Calculated properties

wurtzite GaN in P63mc, interstitial Co, charge +1, spin 1, about C3v symmetry, nucleus: Ga with 4 N at 1.94 to 1.95 Å, 4.06 Å from the atom with the most spin, mean of 3 alike | DD-PBE0 on HSE06 geometries (remark: the isotropic part lacks core polarization) | isotropic ⁶⁹Ga hyperfine coupling a 45.5 MHz | axial ⁶⁹Ga hyperfine coupling b (A∥ = a + 2b) 2.53 MHz